DFT-LDA gives Ag2GeS4Sr (space group I222) a calculated band gap of 0.20 eV. As measured, Ag2GeS4Sr (tetragonal) has a band gap of 1.73 eV.
hybrid DFT (HSE06) gives As2BrCa4I (space group R-3m) a calculated band gap of 2.30 eV.